DFT results

Crystal; Space group; Theory; Result
hexagonal TaRuGe; P-6m2; r²SCAN; E_f -0.36 eV per atom
tetragonal Zr4MoGa3; I4/mcm; HSE12s; electronic density of states near the Fermi level (within about 0.4 eV) 0.764 states/eV per atom